| Formula | Space group | Theory | Remark | Result |
|---|---|---|---|---|
| Co3Ni3Cu | Cm | HSE06 hybrid DFT | doubtful: it includes the strain energy of another functional's geometry | ΔH_f -0.05 eV atom⁻¹ |
| Al2SiSe | R-3m | HSE06 hybrid DFT | - | theoretical bandgap energy 0.00 eV |